| compound | space group | theory | cell volume per atom [Å³ per atom] |
|---|---|---|---|
| AuPrGe | No. 186 | PBEsol | 21.7 |